Simulation summary

When MgZnAl4O8 [#160] is calculated with PBEsol, the static dielectric constant ε0 is 9.0.

When AlScN2 [C2/m] (+3% biaxial strain in the (100) plane) is calculated with r2SCAN, the static dielectric constant ε0 is 124.0.

We ran r2SCAN on β-Al2TiO5 [Cmcm] (+2.4% uniaxial strain along [010], other dimensions held) and found that its static dielectric constant ε0 is 15.7.

When ordered SrSe0.8Te0.2 [#71] (uniaxial strain ∥ [001]: +3.6%) is calculated with PBEsol, the static dielectric constant ε0 is 12.4.

When KB3S5 [#1] is calculated with PBEsol, the static dielectric constant ε0 is 6.8.

When GaAl2N3 [Imm2] (at 20 GPa) is calculated with r²SCAN+D3(BJ), the static dielectric constant ε0 is 7.7.

When Ag2CuGaF6 [C2/m] is calculated with r2SCAN, the static dielectric constant ε0 is 7.4.

When ordered Mo0.75W0.25O3 [#1] is calculated with r2SCAN, the static dielectric constant ε0 is 23.9.

We ran r²SCAN+D3(BJ) on Lu4S3O4 [#38] and found that its static dielectric constant ε0 is 17.2.

We ran r2SCAN on CaN6 [#70] and found that its static dielectric constant ε0 is 7.1.

When ordered ZnS0.75Se0.25 [#115] is calculated with r2SCAN, the static dielectric constant ε0 is 8.8.

When rhombohedral alite (C3S) (uniaxial strain ∥ [0001]: +0.5%) is calculated with PBEsol, the static dielectric constant ε0 is 10.3.

We ran PBEsol on Ba2AuAs [R-3m] (remark: doubtful) and found that its static dielectric constant ε0 is 21.1.

When ScY3Ga2N6 [P3m1] is calculated with PBEsol (remark: doubtful), the static dielectric constant ε0 is 14.6.

When Ba3Sr3B2P2O6 [P-6m2] is calculated with r²SCAN+D3(BJ), the static dielectric constant ε0 is 13.0.

Experiment gives Ge3N4 (phase not stated) a static permittivity of 6.5 (film). We ran PBEsol on phenacite-type trigermanium tetranitride (under an applied pressure of 10 GPa) and found that its static dielectric constant ε0 is 10.5.